Simulation summary

1. lutetium metaphosphate (#9): DFT-r2SCAN single-crystal elastic constant C11 106 GPa, single-crystal elastic constant C12 22.8 GPa, single-crystal elastic constant C13 13.2 GPa, single-crystal elastic constant C22 77.5 GPa, single-crystal elastic constant C23 25.8 GPa, single-crystal elastic constant C33 59.8 GPa
2. Zn2Al2S5 (#4): DFT-r2SCAN single-crystal elastic constant C44 25.1 GPa, single-crystal elastic constant C55 27.6 GPa, single-crystal elastic constant C66 24.8 GPa, single-crystal elastic constant C15 0.1 GPa, single-crystal elastic constant C25 0.1 GPa, single-crystal elastic constant C35 0.0 GPa